| Compound | System | Functional | Remark | Result |
|---|---|---|---|---|
| IrCp adsorbed on Ir(111) precovered with 3.9 N per nm² | 1.03 nm² cell | RPBE//rev-vdW-DF2 | the same calculation in rev-vdW-DF2 missed its lab check on clean surfaces | formation energy referenced to solid Ir and gas-phase CH4 and H2 6.29 eV; change in E_ads with respect to the pristine surface (positive = less strongly bound) 0.23 eV |
| CH3O adsorbate on Ru(0001) predosed with 0.6 p-cymene per square nanometre | 1.59 nm² cell, cymene: p-cymene | r2SCAN+rVV10//rev-vdW-DF2 | the same calculation in rev-vdW-DF2 missed its lab check on clean surfaces | formation energy taking CH4(g), H2O(g) and H2(g) as reference states 0.40 eV |
| O interstitial near SiO2 on both polar faces of GaN | 0.1 Å into the GaN from interface 1, the Ga face, (0001), of GaN against SiO2, bonded to 2 Si at charge 0, bonded to 2 Ga at charge -2, Fermi level at the VBM of GaN, against O2 molecules | hybrid DFT (HSE06) | one site in one model; not checked against measurements | formation energy, charge state -1 2.25 eV; formation energy, charge state -2 4.43 eV |
| CH3CH2CH2CH2* on Si-terminated HfSi(210) (cell axes b < c < a) | - | rev-vdW-DF2 | this method missed its lab check | formation energy relative to CH4(g) and H2(g) 2.16 eV |
| OCCHCO* on Rh(100) | - | rev-vdW-DF2 | this method missed its lab check | formation energy taking H2O(g), CH4(g) and H2(g) as reference states 3.75 eV |
| O_i in a-In-Ga-Zn-O (In:Ga:Zn = 2:1:3) | at a site where it rests at charge 0 as a peroxide ion, with O bonded to Zn at 1.95 Å, Zn at 2.13 Å, In at 2.24 Å, and O bonded to Zn at 2.02 Å, Ga at 2.16 Å, Zn at 2.47 Å, Fermi level at the conduction band minimum, against ½O2 | DD-PBE0 | a learned potential made the glass; not checked against measurements, and a related check on crystals missed; a single hole may be bound too weakly; one site in one model; a lower form of another sort isn't counted | formation energy of the defect in the -1 charge state 0.37 eV |
| Rh(PF3) adsorbed on (110)-oriented, Al/Rh-terminated RhAl after prior adsorption of 4.0 Al(CH3) per nm² | 1.01 nm² cell | rev-vdW-DF2 | this method missed its lab check on clean surfaces | ΔE_form (ref. Rh(s), HF(g), PH3(g), H2(g)) -3.43 eV; change in E_ads with respect to the pristine surface (positive = less strongly bound) -1.28 eV |
| Cu(hfac) adsorbed on Al/Cu-terminated η2-CuAl(001) (axes b < c < a) | hfac: hexafluoroacetylacetonate | RPBE//rev-vdW-DF2 | the same calculation in rev-vdW-DF2 missed its lab check | E_form (ref. Cu(s), H2O(g), CH4(g), HF(g), H2(g)) 10.12 eV |
| HCOO adsorbate on molybdenum (321) with ethylbenzene preadsorbed at an areal density of 1.2 nm⁻² | 1.67 nm² cell, PhEt: ethylbenzene | optB88-vdW//rev-vdW-DF2 | the same calculation in rev-vdW-DF2 missed its lab check on clean surfaces | formation energy taking H2O(g), CH4(g) and H2(g) as reference states -0.64 eV |
| CH3CCHCCH2 adsorbed on aluminum-terminated RuAl(100) after deposition of 7.4 at./nm² of aluminum | 1.07 nm² cell | optB88-vdW//rev-vdW-DF2 | the same calculation in rev-vdW-DF2 missed its lab check on clean surfaces | formation energy relative to CH4(g) and H2(g) 4.51 eV; change in E_ads with respect to the pristine surface (positive = less strongly bound) -0.36 eV |
| interstitially incorporated C close to where the Al2O3 film meets the 4H-SiC(0001) substrate | 0.5 Å into the amorphous Al2O3 from interface 2, the C face, (000-1), of 4H-SiC against Al2O3, bonded to 1 C + 3 Si at charge +2, bonded to 2 Al + 1 C + 1 Si at charge -4, Fermi level at the VBM of 4H-SiC, against graphite | HISS | one site in one model; includes a wider rearrangement of the stack; not checked against measurements | formation energy, charge state 0 1.90 eV |
| Zr(CH3C(CH2)CH3)Br3 adsorbed on Al-terminated D023-ZrAl3(110) | - | optB88-vdW//rev-vdW-DF2 | the same calculation in rev-vdW-DF2 missed its lab check | ΔE_form (ref. Zr(s), HBr(g), CH4(g), H2(g)) -4.07 eV |
| Co(CH2CHCH) on the mixed cobalt/silicon-terminated CoSi2 (110) surface | - | optB88-vdW//rev-vdW-DF2 | the same calculation in rev-vdW-DF2 missed its lab check; some starts fell apart, so it may be short-lived | formation energy referenced to solid Co and gas-phase CH4 and H2 1.89 eV |
| interstitial H near the SiO2/(001) Si interface stretched biaxially by 1.5% | 1.2 Å into the amorphous SiO2 from interface 1, bonded to 1 Si at charge +1, bonded to 1 H at charge -1, Fermi level at the VBM of Si, against H2 molecules | hybrid DFT (HSE06) | one site in one model; includes a wider rearrangement of the stack; not checked against measurements | formation energy, charge state +1 -0.08 eV |
| O interstitial near SiO2 on both polar faces of Al0.25Ga0.75N | 0.5 Å into the amorphous SiO2 from interface 2, the N face, (000-1), of Al0.25Ga0.75N against SiO2, bonded to 2 Si at charge 0, bonded to 1 Ga + 1 Si at charge -2, Fermi level at the VBM of Al0.25Ga0.75N, against O2 molecules | HISS | one site in one model; not converged with the cell's size; an unsure charge correction; its depth differs with its charge; not checked against measurements | formation energy, charge state -2 5.28 eV |
| Al(CH3)3Cl adsorbed on Al-terminated NiAl(100) | - | RPBE//rev-vdW-DF2 | the same calculation in rev-vdW-DF2 missed its lab check; a bond is so stretched that an adsorbate may be little more than its pieces; some starts fell apart, so it may be short-lived | ΔE_form (ref. Al(s), CH4(g), HCl(g), H2(g)) 0.26 eV |
| O_i near the a-HfO2/1L-MoS2 interface | 3.7 Å into the amorphous HfO2 from interface 2, bonded to 1 Hf + 1 O at charge +1, bonded to 3 Hf at charge -2, Fermi level at the VBM of monolayer MoS2, against O2 molecules | HSE06+D3(BJ) | one site in one model; not converged with the cell's size; its depth differs with its charge; not checked against measurements | formation energy, charge state -1 2.63 eV |
| dmap adsorbed on Ni/Si-terminated NiSi(111) precovered with 13.0 Si per nm² | 1.54 nm² cell, dmap: 1-dimethylamino-2-propoxide | rev-vdW-DF2 | this method missed its lab check on clean surfaces; the search may have missed a lower arrangement of the layer | reaction energy of formation from gaseous CH4, H2O, NH3 and H2 2.82 eV |
| Hf(NH3)I4 on the mixed hafnium/nitrogen-terminated HfN (100) surface | - | RPBE//rev-vdW-DF2 | the same calculation in rev-vdW-DF2 missed its lab check | ΔE_form (ref. Hf(s), HI(g), NH3(g), H2(g)) -8.27 eV |
| vacancy on the Ga site near the interface of Al2O3 and In0.5Ga0.5As (110) | 1.0 Å into the In0.5Ga0.5As from interface 1, the upper (110) face of In0.5Ga0.5As against Al2O3, at a site bonded to 3 As + 1 O, Fermi level at the VBM of In0.5Ga0.5As, against α-Ga | HISS | one site in one model; includes a wider rearrangement of the stack; the carrier is trapped on other atoms nearby; a hybrid's energy for a metal is a doubtful reference; not checked against measurements | formation energy, charge state -2 3.92 eV |
| near-interface N vacancy in Si3N4/GaN(1-100) | 5.2 Å into the amorphous Si3N4 from interface 2, at a site bonded to 3 Si, Fermi level at the VBM of GaN, against N2 molecules | hybrid DFT (HSE06) | one site in one model; its rebonding leaves an atom further out short of a bond; not checked against measurements | formation energy, charge state +3 -5.92 eV; formation energy, charge state +2 -3.12 eV |
| interstitial O near the interfaces of the HfO2/SiO2 stack on Si(110) | 0.9 Å into the amorphous SiO2 from interface 3, the second interface of SiO2 with HfO2, bonded to 1 Hf + 1 O + 1 Si at charge 0, bonded to 1 Hf + 1 Si at charge -2, Fermi level at the VBM of Si, against O2 molecules | HISS | one site in one model; includes a wider rearrangement of the stack; not converged with the cell's size; not checked against measurements | formation energy, charge state -2 1.63 eV |
| W(cyclo[CCHCHCHCHCH]) adsorbed on Si-terminated tetragonal WSi2(112) precovered with 14.5 Si per nm² | 1.24 nm² cell | r2SCAN+rVV10//rev-vdW-DF2 | the same calculation in rev-vdW-DF2 missed its lab check on clean surfaces; the surface itself rearranges; the layer rearranges into a higher form than its reference, and a lower one may exist; the search may have missed a lower arrangement of the layer | formation energy referenced to solid W and gas-phase CH4 and H2 7.20 eV; change in E_ads with respect to the pristine surface (positive = less strongly bound) 1.15 eV |
| Ni(PF3)2* on Al-terminated Ni2Al3(10-11) | - | RPBE//rev-vdW-DF2 | the same calculation in rev-vdW-DF2 missed its lab check | ΔE_form (ref. Ni(s), HF(g), PH3(g), H2(g)) -4.35 eV |
| Ga_Al near the a-Al2O3/a-InGaZn4O7 interface | 1.0 Å into the amorphous Al2O3 from interface 2, at a site bonded to 5 O, Fermi level at the VBM of amorphous InGaZn4O7, against α-Ga and fcc Al | hybrid DFT (HSE06) | one site in one model; a hybrid's energy for a metal is a doubtful reference; not checked against measurements | formation energy, charge state 0 2.93 eV |
| interstitial H near the interface of SiO2 on 4H-SiC(1-100) | 5.6 Å into the amorphous SiO2 from interface 2, bonded to 1 O at charge +1, bonded to 1 O at charge -1, Fermi level at the VBM of 4H-SiC, against H2 molecules | hybrid DFT (HSE06) | one site in one model; the H stays a proton, with its electrons on the stack's own atoms; not checked against measurements | formation energy, charge state 0 2.14 eV |
| CH2CHCH2 adsorbed on Si-terminated IrSi(011) (axes b < a < c) precovered with 5.1 Cl per nm² | 1.57 nm² cell | r2SCAN+rVV10//rev-vdW-DF2 | the same calculation in rev-vdW-DF2 missed its lab check on clean surfaces | formation energy relative to CH4(g) and H2(g) 2.94 eV; change in E_ads with respect to the pristine surface (positive = less strongly bound) 1.03 eV |
| Cl_i in a-In-Ga-Zn-O (In:Ga:Zn = 5:1:6) | at a site where it rests at charge -1 as a chloride ion, with Cl bonded to Zn at 2.34 Å, Zn at 2.43 Å, Zn at 2.51 Å, Fermi level at the conduction band minimum, against ½Cl2 | HISS | a learned potential made the glass; not checked against measurements; one site in one model; includes a lasting rearrangement of the glass | formation energy of the defect in the -1 charge state -1.21 eV |
| TiCp2 adsorbed on Si-terminated TiSi(210) (axes b < c < a) | - | RPBE//rev-vdW-DF2 | the same calculation in rev-vdW-DF2 missed its lab check; the surface itself rearranges | formation energy referenced to solid Ti and gas-phase CH4 and H2 12.09 eV |
| self-trapped holes (a peroxide at charge +2) in amorphous In-Ga oxide (In:Ga = 1:5) | on atoms within a few Å of an O site at the top of the valence band, originally bonded to Ga at 1.77 Å, Ga at 1.78 Å, Fermi level at the conduction band minimum, against the perfect film | DFT (r2SCAN) | a learned potential made the glass; not checked against measurements, and a related check on crystals missed; one site in one model | formation energy of the defect in the +2 charge state 3.61 eV |
| CH3CH on the θ-CuAl2(101) surface terminated by Al and Cu | - | RPBE//rev-vdW-DF2 | the same calculation in rev-vdW-DF2 missed its lab check | formation energy relative to CH4(g) and H2(g) 2.37 eV |
| interstitial H near the a-La2O3/a-HfO2 interface | 2.6 Å into the amorphous HfO2 from interface 1, bonded to 1 O at charge +1, bonded to 1 Hf + 2 La at charge -1, Fermi level at the VBM of amorphous La2O3, against H2 molecules | DFT (r2SCAN) | one site in one model; not converged with the cell's size; not checked against measurements | formation energy, charge state +1 -1.78 eV |